Calculated properties

hafnium oxide Hf₄O [P2/m, #10], (100) face | r2SCAN+rVV10 | work function 3.98 eV
copper aluminum silicide Cu₈AlSi₂ [Immm, #71] | r2SCAN meta-GGA | net moment 0.00 μB per atom
niobium rhodium phosphide NbRhP [Pnma, #62], interstitial nitrogen atom | r2SCAN meta-GGA | binding energy of one added N atom -1.25 eV | volume that one added N atom takes up 9.9 Å³ | change of the cell's net moment with one N atom added 0.00 μB
In₂Se₂S [Cc, #9] | r2SCAN meta-GGA | energy of formation -0.69 eV per atom
Ag2GaTe3 [Cc] | r2SCAN+rVV10 | density 6.11 g/cm³ | energy above competing phases 49 meV/atom | cohesive energy 2.97 eV/atom | states at Fermi level 0.49 per eV per atom
Si₂S [Cmcm, #63] | HSE06+D3 | volume 20.5 Å³ per atom
pyrite-type platinum dibismuthide, compare: structure | BEEF-vdW against the same structure relaxed again | energy in BEEF-vdW above the lower structure in its try's report 7 meV per atom
HfBeSi [P63/mmc] | r2SCAN meta-GGA | energy of formation -0.68 eV per atom
TiVMo₂ intermetallic [Fm3̄m, #225], (221) face | r2SCAN meta-GGA | work function 4.10 eV
Ti₅Rh₆Al intermetallic [Immm, #71], (110) face | r2SCAN meta-GGA | work function 3.51 eV
HgCuAgSiSe₄ [I4̄, #82] | r2SCAN meta-GGA | density 6.18 g/cm³ | energy above competing phases 7 meV/atom | cohesive energy 3.08 eV/atom
TaHSe [P3̄m1, #164] | rev-vdW-DF2 | volume 14.6 Å³ per atom